DFT results

PBE run on Na2BiSbS3Te (Cm, no. 8), 2 + 2 superlattice finished: average nearest-neighbor distance around Bi (CN = 6) = 2.933 angstrom, average nearest-neighbor distance around Sb (CN = 6) = 2.879 angstrom